Simulation summary

## Cs3PaF8 (space group I4/mmm)
r²SCAN results
E_hull: 0.0 meV/atom
cohesive energy: 4.93 eV atom⁻¹
mass per unit volume: 4.86 g/cm3
ΔH_f (incl. SOC): -3.647 eV atom⁻¹